First-principles data

gaseous ReCp(CO)2(CNMe), CNMe: methyl isocyanide / PBE0-D3(BJ) / minimum Re-C distance from the central atom to a ligand 1.898 Å / longest Re-C bond length, centre to ligand 2.310 Å / IAO atomic charge at the Re center 0.57 e / net atomic charge of the central rhenium atom by Bader partitioning 1.21 e